DFT results

compound  space group  method  calculated band gap [eV]
Pt3Au  R-3m  DFT-r2SCAN  0.0
Bi2Te3O8(TeO3)  P21/c  DFT-HSE06  4.1